Compound; Space group; Case; Theory; Remark; Result
HfTiS4; -; Ta_Hf center in a sheet, 1/6 substitution; r2SCAN+D3(BJ)-ATM; doubtful; vacuum work function 5.52 eV
Mg4NiRhCo2Sb4; I222, No. 23; -; r²SCAN; -; formation energy per atom -0.36 eV per atom
NbV2Mo3Si2; C2, No. 5; -; r2SCAN+D3(BJ); -; volume per atom 14.1 A^3/atom
IrCo2Ga; F-43m; -; r²SCAN; -; "unit-cell parameter a 5.855 angstrom; mass density 12.57 g cm⁻³; mean nearest-neighbour (NN) spacing 2.535 angstrom; minimum atomic pair distance r_min 2.535 angstrom"